DFT-PBE predicts that GeTa [P63/mmc] has a density of states N(E) averaged over approximately E_F ± 0.2 eV of 0.880 states/eV per atom and a ⟨v_F⟩ of 3.841 10⁵ m/s.

DFT-PBEsol gives α-Sn [Fd-3m] (biaxial ε_∥ = +1.5%, (001) plane) a density of states N(E) averaged over approximately E_F ± 0.2 eV of 0.082 states/eV per atom, a strain energy per atom of 2.745 meV/atom and a mean in-plane stress σ_∥ (positive = tensile) of 0.835 GPa.

In experiments on NTi (Fm-3m), the plasma energy is 7 eV. DFT-PBEsol gives NTi a density of states N(E) averaged over approximately E_F ± 0.2 eV of 0.404 states/eV per atom, a ⟨v_F⟩ of 7.307 10⁵ m/s, an orientationally averaged unscreened plasma frequency of 7.900 eV and a direction-averaged resistivity scaling figure of merit (ρ_0λ) of 5.992 10⁻¹⁶ Ω m².

DFT-PBEsol gives Ga2IrLi [Fm-3m] (at a pressure of 3 GPa) a density of states N(E) averaged over approximately E_F ± 0.2 eV of 0.372 states/eV per atom, a ⟨v_F⟩ of 8.339 10⁵ m/s, a VRH shear modulus G of 45.38 GPa, an E_VRH of 124.0 GPa, an elastic tensor component C11 of 172.8 GPa and an elastic tensor component C12 of 145.2 GPa.

As measured, unstrained Ag (Fm-3m) has a plasma energy of 9.17 eV (Drude fit to measured dielectric function), a plasma energy of 9.1 eV (300 K, infrared Drude fit) and a plasma energy of 9 eV. DFT-PBEsol gives Ag [Fm-3m] (-1.5% biaxial strain in the (001) plane) a density of states N(E) averaged over approximately E_F ± 0.2 eV of 0.262 states/eV per atom, a ⟨v_F⟩ of 14.15 10⁵ m/s, an orientationally averaged unscreened plasma frequency of 9.231 eV, an unscreened plasma energy in the basal plane of 9.228 eV, a ħω_p,c of 9.237 eV and a direction-averaged resistivity scaling figure of merit (ρ_0λ) of 8.341 10⁻¹⁶ Ω m².

DFT-PBE gives CsCl-type GaRu a density of states N(E) averaged over approximately E_F ± 0.2 eV of 0.868 states/eV per atom, a ⟨v_F⟩ of 4.920 10⁵ m/s, an orientationally averaged unscreened plasma frequency of 7.516 eV and a direction-averaged resistivity scaling figure of merit (ρ_0λ) of 5.723 10⁻¹⁶ Ω m².

DFT-PBE gives Al4Sr [I4/mmm] (remark: doubtful) a density of states N(E) averaged over approximately E_F ± 0.2 eV of 0.239 states/eV per atom.

DFT (r2SCAN) predicts that B2 YZn [Pm-3m] (+3% uniaxial strain along [001], other dimensions held) has a density of states N(E) averaged over approximately E_F ± 0.2 eV of 0.901 states/eV per atom, a ⟨v_F⟩ of 3.794 10⁵ m/s, an orientationally averaged unscreened plasma frequency of 4.400 eV, an unscreened plasma energy in the basal plane of 4.319 eV, a ħω_p,c of 4.559 eV and a direction-averaged resistivity scaling figure of merit (ρ_0λ) of 12.12 10⁻¹⁶ Ω m².